Crystal & System & Functional & Remark & Net Ru growth per cycle (200 °C) [atoms/nm²] & Net Ru growth per cycle (300 °C) [atoms/nm²] \\
\hline
thermal Ru ALD on Ru(0001) using sequential pulses of Ru(acac)2(CO)$_2$, O$_2$ and H$_2$ & doses: 10 Pa for 2 s then 100 Pa for 10 s then 100 Pa for 10 s, with 5 s purges, acac: acetylacetonate & a mean-field microkinetic model on RPBE//rev-vdW-DF2 (worse than guessing on published processes) & this model missed its lab check; the model has no sink for the precursor's carbon, so any that stays limits growth; no growth of Ru; that may be false, as this functional puts deposition too far uphill & 0.00 & 0.00 \\